Computed values

* Ca + Cs system (two neutral atoms in free space), lowest electronic state found, relative to the separated-atom limit: scalar-relativistic CCSD(T) (remark: not checked against measurements) interaction energy ΔE_int at 0.9 Å 285.9 eV, interaction energy ΔE_int at 1 Å 199.7 eV, interaction energy ΔE_int at 1.1 Å 138.7 eV, interaction energy ΔE_int at 1.2 Å 97.66 eV, interaction energy ΔE_int at 1.3 Å 70.68 eV, interaction energy ΔE_int at 1.4 Å 51.97 eV
* S + Ir system (two neutral atoms in free space), lowest electronic state found, relative to the separated-atom limit: scalar-relativistic r2SCAN (remark: not checked against measurements) interaction energy ΔE_int at 0.7 Å 556.5 eV, interaction energy ΔE_int at 0.8 Å 337.1 eV, interaction energy ΔE_int at 0.9 Å 204.7 eV
* B + Zr system (two neutral atoms in free space), lowest electronic state found, relative to the separated-atom limit: scalar-relativistic MP2 (remark: not checked against measurements) interaction energy ΔE_int at 1.5 Å 0.178 eV, interaction energy ΔE_int at 1.6 Å -1.321 eV, interaction energy ΔE_int at 1.8 Å -2.240 eV
* N + Si system (two neutral atoms in free space), lowest electronic state found, relative to the separated-atom limit: scalar-relativistic LDA (remark: not checked against measurements) interaction energy ΔE_int at 0.9 Å 36.00 eV, interaction energy ΔE_int at 1 Å 18.34 eV, interaction energy ΔE_int at 1.1 Å 7.192 eV, interaction energy ΔE_int at 1.2 Å 0.519 eV, interaction energy ΔE_int at 1.3 Å -3.237 eV, interaction energy ΔE_int at 1.4 Å -5.142 eV
* Cd + Ir system (two neutral atoms in free space), lowest electronic state found, relative to the separated-atom limit: scalar-relativistic CCSD(T) (remark: not checked against measurements; lacks spin-orbit coupling, which matters here) interaction energy ΔE_int at 1.8 Å 8.538 eV, interaction energy ΔE_int at 2 Å 2.717 eV, interaction energy ΔE_int at 2.2 Å 0.538 eV, interaction energy ΔE_int at 2.4 Å -0.451 eV
* Cr + Sb system (two neutral atoms in free space), lowest electronic state found, relative to the separated-atom limit: scalar-relativistic Hartree-Fock (remark: not checked against measurements) interaction energy ΔE_int at 2.2 Å 1.410 eV, interaction energy ΔE_int at 2.4 Å 0.346 eV
* I + W system (two neutral atoms in free space), lowest electronic state found, relative to the separated-atom limit: scalar-relativistic Hartree-Fock (remark: not checked against measurements) interaction energy ΔE_int at 0.4 Å 8457.2 eV, interaction energy ΔE_int at 0.45 Å 5852.2 eV, interaction energy ΔE_int at 0.5 Å 4186.8 eV, interaction energy ΔE_int at 0.6 Å 2305.1 eV, interaction energy ΔE_int at 0.7 Å 1327.2 eV, interaction energy ΔE_int at 0.8 Å 790.9 eV
* an isolated pair of neutral Kr and Pb atoms, lowest electronic state found, relative to the separate atoms: scalar-relativistic PBE0 (remark: not checked against measurements) interaction energy ΔE_int at 0.8 Å 683.7 eV, interaction energy ΔE_int at 0.9 Å 424.6 eV, interaction energy ΔE_int at 1 Å 270.0 eV